Cu5Sn (R32, rhombohedral) was studied in PBEsol, where its near-Fermi-level density of states (DOS, window half-width ≈ 0.4 eV) equals 0.290 states/eV per atom. A neutral Sr-on-Ba antisite in Ba4SrSn3O12 (Im-3m) (40-atom cell) was studied in r2SCAN+SOC, where its near-Fermi-level density of states (DOS, window half-width ≈ 0.4 eV) equals 0.762 states/eV per atom.